First-principles data

We ran HSE06+D3(BJ) on the oxygen interstitial (O_i) in the vicinity of the monolayer WS2/a-HfO2 interface (0.1 Å into the monolayer WS2 from interface 1, bonded to 1 S at charge 0, bonded to 1 H + 1 Hf at charge -2) (remark: one site in one model; a metastable level; the defect moves or rebonds away from this site; its depth differs with its charge; this method missed its lab check) and found that its (-1/-2) charge transition level above the VBM of monolayer WS2 is 0.09 eV, its ε(-1/-2) below the CBM of monolayer WS2 is 1.97 eV, its Et − Ev (-1/-2), a-HfO2 is 1.35 eV and its Ec − E(-1/-2), amorphous HfO2 is 4.20 eV.

We ran r²SCAN on r²SCAN+rVV10 geometries on reacted ClF3 (split into Cl (on Si) and 3 × F (on Si)) on Si(100)-(2×1) with two F atoms per dimer, one at each end (adsorbed at a surface density of 0.85 × 10¹⁴ per cm²) (remark: other products may be lower) and found that its change in vacuum level on adsorption (after minus before) is -0.07 eV.

When the (O_i + Ga_Si) complex in 4H-CSi (P63mc, #186) (4H polytype, charge +1, on the Si site with 4 C at 1.88 to 1.89 Å and the C site with 4 Si at 1.88 to 1.90 Å, atom: C with 1 O at 1.31 Å and 2 Si at 1.84 Å, 1.3 Å from the defect) is calculated with r2SCAN, the ground-state Bader charge of C is -0.51 e.

We ran RPBE-D3//r²SCAN+rVV10 on MeOH adsorbed on α-cristobalite SiO2(101) with 4.9 Si-H per nm² (molecular adsorbate, areal density 0.61 nm⁻²) (remark: not checked against measurements) and found that its ΔE_ads (negative means binding) is -0.28 eV.